Calculated properties

* β-GaSe, biaxial ε<sub>∥</sub> = +1%, (0001) plane: PBE+D3(BJ) (remark: doubtful) mean electronic dielectric constant ε<sub>∞</sub> 8.129, direction-averaged n(0) 2.851; vs expt.: unstrained GaSe (hexagonal, P63/mmc): electronic permittivity = 5.76 (along c); unstrained GaSe (phase not stated): refractive index = 3 (at 514 nm)